Within RPBE ΔSCF on r2SCAN+rVV10 geometries, a surface Ru atom (bonded to H, 6 Al and 4 Ru; level with the adsorbate-free surface's top heavy atom; one of 2 alike) beside reacted AsH3 (split into AsH (on Al and Ru) and 2 × H (on Ru)) on clean (110)-oriented RuAl surface (areal coverage of 1.00 per square nanometer) (remark: its lab check passed, but had no case like this; other products may be lower) is found to have a binding energy offset of the ruthenium 3d5/2 photoemission peak from the substrate's own peak of -0.03 eV.